Calculated properties

compound, theory, remark, energy of reaction with all species adsorbed separately [eV]
decomposition of adsorbed CHCC to adsorbed CHC and adsorbed atomic carbon on the Ru(10-11) surface, optB88-vdW//rev-vdW-DF2, not checked against measurements, -0.73